Computed values

| formula | case | method | remark | result |
|---|---|---|---|---|
| non-crystalline Ga-Zn oxide of metal composition Ga:Zn = 5:1 | Ga atom (bonded to 5 O; 3.84 Å from the defect) at interstitial H (charge +1; as a hydroxyl; nearest metals Ga at 2.5 Å, Ga at 2.5 Å, Zn at 2.5 Å, Zn at 2.5 Å and Ga at 2.6 Å) | r²SCAN | such values missed their lab check; a learned potential made the glass; includes a lasting rearrangement of the glass | ⁷¹Ga quadrupole coupling constant (C_Q) 20.4 MHz; ηQ 0.09 |
| amorphous InGaZnO4 | Ga atom (bonded to 4 O; 3.59 Å from the defect) at an O vacancy holding one H (charge +1; as H on metal; the missing O was bonded to 1 In and 3 Zn; nearest metals Zn at 1.9 Å, Zn at 2.0 Å, In at 2.0 Å, Zn at 2.8 Å and Zn at 3.3 Å) | r²SCAN | such values missed their lab check; a learned potential made the glass; includes a lasting rearrangement of the glass | ⁷¹Ga quadrupole coupling constant (C_Q) 16.5 MHz; ηQ 0.65 |
| amorphous Ga2O3 | Ga atom (bonded to 4 O; 2.84 Å from the defect) at interstitial H (charge -1; as H on metal; nearest metals Ga at 1.6 Å, Ga at 2.1 Å, Ga at 2.8 Å, Ga at 2.8 Å and Ga at 3.5 Å) | HSE06 on r2SCAN geometries | such values missed their lab check; a learned potential made the glass; usually not the lowest form at this charge | ⁷¹Ga quadrupole coupling constant (C_Q) 18.8 MHz |
| amorphous indium gallium zinc oxide with an atomic ratio of In:Ga:Zn = 2:2:1 | Ga atom (bonded to 4 O at 1.83 to 1.86 Å) (the 3rd highest in coupling of 3 such), pristine, quenched model 8 | r2SCAN with semicore states | such values missed their lab check; a learned potential made the glass | ⁷¹Ga quadrupole coupling constant (C_Q) -10.4 MHz |